DFT results

Compound, System, Functional, Remark, Quadrupole coupling C_Q of ⁶⁷Zn [MHz]
reduced-density amorphous InGaZnO4 (ρ = 5.24 g cm⁻³), "Zn atom (bonded to 4 O; 3.66 Å from the defect) at an O vacancy holding one H (charge +1; as H on metal; the missing O was bonded to 1 In, 1 Ga and 1 Zn; nearest metals Zn at 1.9 Å, In at 2.2 Å, Zn at 2.7 Å, Ga at 2.9 Å and In at 3.2 Å)", HSE06 on r²SCAN geometries, such values missed their lab check; a learned potential made the glass, -27.6